DFT results

| Compound | Space group | Case | Functional | Remark | Result |
|---|---|---|---|---|---|
| HfGeSi4N8 | I-4 | -1.5% biaxial strain in the (001) plane | GFN1-xTB (tight binding) | - | energy difference ΔE with respect to the unstrained lattice 3.172 meV atom⁻¹; ⟨σ_∥⟩ (tension positive) -3.011 GPa |
| orthorhombic Mn2PtGa | Pmmm, no. 47 | -1% uniaxial strain along [010] | MACE-MPA-0 (machine-learned potential) | - | energy difference ΔE with respect to the unstrained lattice 0.355 meV atom⁻¹; axial stress under uniaxial loading (tensile positive) -0.717 GPa |
| 19H-SiC | - | -1% biaxial strain in the (10-10) plane | non-SCC DFTB (tight binding) | - | energy difference ΔE with respect to the unstrained lattice 3.515 meV atom⁻¹; ⟨σ_∥⟩ (tension positive) -5.508 GPa |
| trigonal Ge2SbGaTe5 | P3m1, no. 156 | +1% biaxial strain in the (0001) plane | rev-vdW-DF2 | - | energy difference ΔE with respect to the unstrained lattice 0.944 meV atom⁻¹; ⟨σ_∥⟩ (tension positive) 0.680 GPa |
| hexagonal HfRhGe | P-62m, no. 189 | +2% uniaxial strain along [0001] | MACE-MPA-0 (machine-learned potential) | - | energy difference ΔE with respect to the unstrained lattice 2.799 meV atom⁻¹; axial stress under uniaxial loading (tensile positive) 2.753 GPa |
| monoclinic ZrCl4 | P2/c, no. 13 | -3.6% biaxial strain in the (001) plane | PBE+D3(BJ) | - | energy difference ΔE with respect to the unstrained lattice 6.197 meV atom⁻¹; ⟨σ_∥⟩ (tension positive) -0.901 GPa |
| Ti4CN3 | Cmmm | -0.8% uniaxial strain along [001] | GFN1-xTB (tight binding) | - | energy difference ΔE with respect to the unstrained lattice 0.502 meV atom⁻¹; axial stress under uniaxial loading (tensile positive) -2.424 GPa |
| tetragonal ordered In0.75Ga0.25Te | I422, no. 97 | +4.5% biaxial strain in the (001) plane | PET-MAD-S 1.6 (machine-learned potential) | - | energy difference ΔE with respect to the unstrained lattice 15.14 meV atom⁻¹; ⟨σ_∥⟩ (tension positive) 1.563 GPa |
| tetragonal WMoC | I-4m2, no. 119 | -0.8% uniaxial strain along [110] | SevenNet-l3i5 (machine-learned potential) | - | energy difference ΔE with respect to the unstrained lattice 0.435 meV atom⁻¹; axial stress under uniaxial loading (tensile positive) -1.424 GPa |
| orthorhombic CoNi2Cu3 | Pmmm, no. 47 | -2% uniaxial strain along [010] | MACE-MPA-0 (machine-learned potential) | - | energy difference ΔE with respect to the unstrained lattice 1.559 meV atom⁻¹; axial stress under uniaxial loading (tensile positive) -2.122 GPa |
| wurtzite GaAs | P6_3mc, no. 186 | +2.4% uniaxial strain along [11-20] | Tersoff (force field) | - | energy difference ΔE with respect to the unstrained lattice 3.807 meV atom⁻¹; axial stress under uniaxial loading (tensile positive) 2.208 GPa |
| tetragonal ordered Rb0.6Na0.4Br | I4/mmm, no. 139 | +4.5% biaxial strain in the (001) plane, other dimensions held | PET-MAD-S 1.6+D3(BJ) (machine-learned potential) | - | energy difference ΔE with respect to the unstrained lattice 16.38 meV atom⁻¹; ⟨σ_∥⟩ (tension positive) 1.447 GPa |
| tetragonal WO3 | P4/ncc, no. 130 | +3% biaxial strain in the (100) plane, other dimensions held | PET-OMAD-S (machine-learned potential) | - | energy difference ΔE with respect to the unstrained lattice 14.62 meV atom⁻¹; ⟨σ_∥⟩ (tension positive) 5.943 GPa |
| trigonal ordered Ta0.5Nb0.5Al5 | P312, no. 149 | +1.5% biaxial strain in the (0001) plane | PET-OMAD-S (machine-learned potential) | - | energy difference ΔE with respect to the unstrained lattice 4.350 meV atom⁻¹; ⟨σ_∥⟩ (tension positive) 2.602 GPa |
| orthorhombic MnCoPtNi | Pmmm, no. 47 | +4.5% biaxial strain in the (001) plane | LDA | doubtful | energy difference ΔE with respect to the unstrained lattice 46.72 meV atom⁻¹; ⟨σ_∥⟩ (tension positive) 13.10 GPa |
| monoclinic TiTa4VC4 | C2/m, no. 12 | +1% biaxial strain in the (001) plane | PET-OMat-S (machine-learned potential) | - | energy difference ΔE with respect to the unstrained lattice 3.343 meV atom⁻¹; ⟨σ_∥⟩ (tension positive) 4.348 GPa |
| trigonal ordered W0.5Mo0.5Al5 | P312, no. 149 | +2% biaxial strain in the (0001) plane, other dimensions held | MACE-MPA-0 (machine-learned potential) | - | energy difference ΔE with respect to the unstrained lattice 11.52 meV atom⁻¹; ⟨σ_∥⟩ (tension positive) 5.728 GPa |
| orthorhombic BaPd2SbBi | Pmm2, no. 25 | +2.4% biaxial strain in the (001) plane | SevenNet-0 (machine-learned potential) | - | energy difference ΔE with respect to the unstrained lattice 6.532 meV atom⁻¹; ⟨σ_∥⟩ (tension positive) 1.749 GPa |
| tetragonal BaPbSn2O6 | P4/mmm, no. 123 | +1% uniaxial strain along [100], other dimensions held | PBEsol | - | energy difference ΔE with respect to the unstrained lattice 0.998 meV atom⁻¹; axial stress under uniaxial loading (tensile positive) 2.677 GPa |
| trigonal Cd2AsCl | P3m1, no. 156 | +2% uniaxial strain along [0001] | PW91 | - | energy difference ΔE with respect to the unstrained lattice 0.819 meV atom⁻¹; axial stress under uniaxial loading (tensile positive) 0.432 GPa |
| L12 TaIr3 | - | +1.5% biaxial strain in the (001) plane | CHGNet 0.3.0 (machine-learned potential) | - | energy difference ΔE with respect to the unstrained lattice 3.112 meV atom⁻¹; ⟨σ_∥⟩ (tension positive) 2.065 GPa |
| 2H-WSe2 | P63/mmc | -1.2% biaxial strain in the (0001) plane | vdW-DF-C09 | - | energy difference ΔE with respect to the unstrained lattice 4.323 meV atom⁻¹; ⟨σ_∥⟩ (tension positive) -2.954 GPa |
| monoclinic ordered Sn0.5Ge0.5Sb2Te4 | P2/m, no. 10 | +0.75% uniaxial strain along [100] | rev-vdW-DF2 | - | energy difference ΔE with respect to the unstrained lattice 0.291 meV atom⁻¹; axial stress under uniaxial loading (tensile positive) 0.396 GPa |
| gamma-Si3N4 | Fd-3m, no. 227 | +0.75% biaxial strain in the (001) plane | non-SCC DFTB (tight binding) | - | energy difference ΔE with respect to the unstrained lattice -18.08 meV atom⁻¹; ⟨σ_∥⟩ (tension positive) -12.06 GPa |
| hexagonal Mo3InSe3 | P6_3/m, no. 176 | +3% uniaxial strain along [11-20] | PET-OMat-S (machine-learned potential) | - | energy difference ΔE with respect to the unstrained lattice 0.986 meV atom⁻¹; axial stress under uniaxial loading (tensile positive) 0.469 GPa |
| orthorhombic Ta3VO10 | Amm2, no. 38 | +1.6% biaxial strain in the (001) plane | r²SCAN | - | energy difference ΔE with respect to the unstrained lattice 4.703 meV atom⁻¹; ⟨σ_∥⟩ (tension positive) 2.872 GPa |
| orthorhombic FeNiB2 | Pmn2_1, no. 31 | +6.75% shear strain between [001] and [010] | PBE | - | energy difference ΔE with respect to the unstrained lattice 14.48 meV atom⁻¹; shear stress component 8.592 GPa |
| rhombohedral CoAg | R-3m, no. 166 | +2.25% uniaxial strain along [0001], other dimensions held | EAM (force field) | - | energy difference ΔE with respect to the unstrained lattice 5.606 meV atom⁻¹; axial stress under uniaxial loading (tensile positive) 5.467 GPa |
| rhombohedral Cs4ZrSnI12 | R-3m, no. 166 | +2.25% biaxial strain in the (11-20) plane | PBE | - | energy difference ΔE with respect to the unstrained lattice 1.831 meV atom⁻¹; ⟨σ_∥⟩ (tension positive) 0.268 GPa |
| MoPt2Si3 | Pmc21 | +2% biaxial strain in the (001) plane | PET-OMAD-S (machine-learned potential) | - | energy difference ΔE with respect to the unstrained lattice 13.28 meV atom⁻¹; ⟨σ_∥⟩ (tension positive) 7.108 GPa |
| monoclinic ordered W0.5Mo0.5S1.75Se0.25 | Cm, no. 8 | +1% uniaxial strain along [001] | PBE+D3(BJ) | - | energy difference ΔE with respect to the unstrained lattice 1.090 meV atom⁻¹; axial stress under uniaxial loading (tensile positive) 2.150 GPa |
| Cu2ZnGeTe4 | I-42m | +3% uniaxial strain along [001] | r²SCAN | - | energy difference ΔE with respect to the unstrained lattice 3.634 meV atom⁻¹; axial stress under uniaxial loading (tensile positive) 1.434 GPa |